First-principles data

When the NbTaN2(11-20) surface in No. 187 (4.4 Å film) is calculated with PBE (remark: doubtful: it includes the strain energy of another functional's geometry), the surface energy per unit area is 3.11 J/m².
When a Nb_Zr center in SnZrS4 in No. 164 (25% Nb) is calculated with LDA, the calculated HOMO-LUMO energy gap ΔEHL is 0.000 eV.
We ran r²SCAN on a sheet of Ta2VS6 (remark: doubtful) and found that its CBM depth below vacuum is 5.86 eV.
When a Vac_O^{0} center (site 2 of 2) in Nb2ScLaO8 in No. 82 (24-atom cell, from the pure elements) is calculated with PBE, the defect formation energy is 5.43 eV.
We ran MEAM (force field) on the PdNi(11-20) surface in No. 166 (5.3 Å film) and found that its surface energy per unit area is 1.66 J/m².
When Al2Ga2NAs3 in No. 8 is calculated with PBE, the average distance d_avg from As to the 4 nearest atoms is 2.474 angstrom.
We ran MACE-MPA-0 (machine-learned potential) on the Zn2Mg3O5(100) surface in No. 12 (13.0 Å film) and found that its surface energy per unit area is 2.20 J/m².
We ran PBE on a Vac_Ga^{0} center in GaInPAs in No. 156 (36-atom cell) (remark: doubtful) and found that its total spin moment ms of the cell is 0.237 Bohr magnetons and its maximum atom-resolved spin moment is 0.029 Bohr magnetons.